DFT results

At the r2SCAN level, a selenium dopant on an arsenic site complexed with a silicon dopant on an arsenic site in zinc-blende gallium(III) arsenide (charge 0, Cs symmetry, local vibrational mode: the 3rd highest of 3, mainly a stretch of Ga-Si) shows a harmonic vibrational frequency shift on substituting ³⁰Si for the defect's ²⁸Si of -10.0 cm⁻¹. At the r2SCAN level, a nitrogen dopant on a sulfur site complexed with a selenium dopant on a sulfur site in 2H-molybdenum disulphide in P6₃/mmc (2H polytype, at the measured lattice, charge 0, C1 symmetry, local vibrational mode: the 2nd highest of 4) shows an isotopic shift in harmonic frequency on replacing the defect's ¹⁴N with ¹⁵N of -17.6 cm⁻¹. At the r2SCAN level, Si on La's site next to Sr on La's site in hexagonal La2O3 in P-3m1 (charge 0, C1 but nearly Cs symmetry, local vibrational mode: the 2nd highest of 4) (remark: its lab check passed, but had no case like this) shows a harmonic vibrational frequency shift on substituting ³⁰Si for the defect's ²⁸Si of -13.3 cm⁻¹. According to r2SCAN, a scandium dopant on a gallium site complexed with a nitrogen self-interstitial in wurtzite gallium(III) nitride in P6₃mc (charge -1, C1 symmetry, local vibrational mode: the 2nd highest of 5) (remark: the structure may be metastable in r2SCAN) has an isotopic shift in harmonic frequency on replacing the defect's ¹⁴N with ¹⁵N of -10.0 cm⁻¹ and a harmonic mode shift Δν on ¹⁵N labelling of one ¹⁴N site 1.45 Å away from the defect N of -11.6 cm⁻¹. According to r2SCAN, Mg on Si's site next to Ti on Si's site in 4H-SiC in P63mc (4H polytype, charge -2, C1 symmetry, local vibrational mode: the 3rd highest of 5, mostly of atoms other than the defect's Mg, in a phonon gap) (remark: its lab check passed, but had no case like this) has a Δω_harm (²⁴Mg → ²⁶Mg at the defect Mg) of -2.1 cm⁻¹. At the r2SCAN level, a sulfur dopant on an oxygen site complexed with a tin dopant on a hafnium site in monoclinic hafnia (charge +4, at a 3-fold site of O, C1 symmetry, local vibrational mode: the 2nd highest of 2, mainly a stretch of O-S) (remark: its lab check passed, but had no case like this) shows a Δω_harm (³²S → ³⁴S, defect S atom) of -6.6 cm⁻¹ and a ¹⁶O → ¹⁸O isotope shift of the harmonic frequency for an O atom 1.59 Å from the defect S atom of -30.9 cm⁻¹. According to r2SCAN, a silicon dopant on an yttrium site complexed with a vacancy on the oxygen sublattice in cubic yttria (charge +2, C1 symmetry, local vibrational mode: the 3rd highest of 4, mainly a stretch of O-Si) (remark: its lab check passed, but had no case like this) has a harmonic vibrational frequency shift on substituting ³⁰Si for the defect's ²⁸Si of -8.5 cm⁻¹ and a ¹⁶O → ¹⁸O isotope shift of the harmonic frequency for an O atom 1.69 Å from the defect Si atom of -20.2 cm⁻¹. At the r2SCAN level, a silicon dopant on a germanium site complexed with interstitial hydrogen in tetragonal germania (charge +1, Cs symmetry, local vibrational mode: the 3rd highest of 4, a bend or wag of H across its bond to O) shows a ¹⁶O → ¹⁸O isotope shift of the harmonic frequency for an O atom 0.99 Å from the defect H atom of -4.3 cm⁻¹. At the r2SCAN level, interstitial H in ZnTe in F-43m (charge +1, C3v symmetry, local vibrational mode: the 2nd highest of 2, a bend or wag of H across its bonds to Te and Zn, 2-fold degenerate) (remark: less sure, as it changed much with one k-point) shows a change in harmonic wavenumber upon deuteration at the defect's H site of -81.4 cm⁻¹ and a harmonic H/D frequency ratio with the defect's H replaced by D of 1.338. At the r2SCAN level, a silicon dopant on a phosphorus site in zinc-blende indium(III) phosphide (charge -1, Td symmetry, local vibrational mode: the only one, 3-fold degenerate) shows a harmonic vibrational frequency shift on substituting ³⁰Si for the defect's ²⁸Si of -8.2 cm⁻¹. At the r2SCAN level, In on Sn's site next to N on O's site in rutile SnO2 in P42/mnm (charge +3, C1 symmetry, local vibrational mode: the highest of 2 found about its light atoms) (remark: its lab check passed, but had no case like this) shows an isotopic shift in harmonic frequency on replacing the defect's ¹⁴N with ¹⁵N of -19.4 cm⁻¹ and a ¹⁶O → ¹⁸O isotope shift of the harmonic frequency for an O atom 1.35 Å from the defect N atom of -20.0 cm⁻¹. According to r2SCAN, a zirconium dopant on an aluminum site complexed with a nitrogen self-interstitial in 2H-aluminum nitride (charge +1, C1 but nearly Cs symmetry, local vibrational mode: the only one, mainly a stretch of N-N) (remark: the structure changed as it relaxed) has an isotopic shift in harmonic frequency on replacing the defect's ¹⁴N with ¹⁵N of -20.2 cm⁻¹ and a harmonic mode shift Δν on ¹⁵N labelling of one ¹⁴N site 1.35 Å away from the defect N of -22.4 cm⁻¹.